First-principles data

Calculations on YAlO₃ (yttrium orthoaluminate) (space group No. 62) with r2SCAN meta-GGA yield a calculated band-gap energy of 6.3 eV.